Simulation summary

1. additional N atom in a-Ta50N32O18, in one cell, at the highest saddle of the easiest endless path, with nearby atoms Ta 2.01, Ta 2.02, Ta 2.10 Å away, without zero-point energy: DFT-r2SCAN (remark: not checked against measurements; a cell of the glass isn't fully settled; the settled glass's own saddles weren't calculated, which makes the barrier unsure; exchange with the host's own atoms wasn't searched, and may be easier; for H in metallic glasses such barriers are mostly above the measured ones; a learned potential made the glass) activation energy of permeation (per atom, from N2 gas) 0.13 eV
2. additional Cl atom in a-Ta50N32O18, in one cell, at the highest saddle of the easiest endless path, with nearby atoms Ta 2.30, Ta 2.33, Ta 2.45, N 2.48, N 2.62, Ta 2.65, Ta 2.90 Å away, without zero-point energy: PBEsol on rescaled r²SCAN geometries (remark: not checked against measurements; a cell of the glass isn't fully settled; the settled glass's own saddles weren't calculated, which makes the barrier unsure; an unconverged hop may be higher; for H in metallic glasses such barriers are mostly above the measured ones; a learned potential made the glass) activation energy of permeation (per atom, from Cl2 gas) 3.33 eV
3. an extra F atom in amorphous Cu50Ta50, in one cell, at the highest saddle of the easiest endless path, with nearby atoms Ta 2.12, Ta 2.17, Cu 2.27, Cu 2.32, Ta 2.34, Ta 2.66, Ta 2.72 Å away, without zero-point energy: PBEsol on rescaled r²SCAN geometries (remark: not checked against measurements; for H in metallic glasses such barriers are mostly above the measured ones; a learned potential made the glass) activation energy of permeation (per atom, from F2 gas) -0.80 eV, activation energy of diffusion 1.52 eV
4. additional C atom in a-TiN, mean over cells, without zero-point energy: RPBE on rescaled r²SCAN geometries (remark: not checked against measurements; leaves out a cell with no converged saddle; for H in metallic glasses such barriers are mostly above the measured ones; a learned potential made the glass) activation energy of permeation (per atom, from diamond) 3.05 eV